Computed values

As2Fe2LiZn (space group P4mm), Ni dopant on a Li site, substitution level 1/4 | GGA-PBE | density of states within about 0.4 eV of the Fermi level: 0.675 states/eV per atom